First-principles data

Task: estimate the PBE result for lanthanum scandium aluminum oxide (La$_2$ScAlO$_6$) (P4/mmm).
Answer: lattice constant a 3.974 Å, lattice constant c 7.807 Å, density 6.004 g/cm³, mean distance to the nearest neighbour 2.089 Å, shortest distance from Al to its first shell of neighbours 1.827 Å and longest distance from Al to its first shell of neighbours 1.987 Å

Q: What does GW (G0W0 from LDA) give for ordered Ge$_{0.25}$Si$_{0.75}$ (P3m1)?
A: The calculated band gap is 0.8 eV.